Calculated properties

COOH on Cl-precovered Mo(110) (5.3 Cl/nm²), in-plane cell area 1.12 nm²
functional: rev-vdW-DF2
smallest bond length between O of the adsorbate and Mo of the surface: 2.12 Å
smallest bond length between C of the adsorbate and Mo of the surface: 2.15 Å
length of the longest O-C bond within the adsorbed species: 1.38 Å
O–H bond length in the adsorbate: 0.98 Å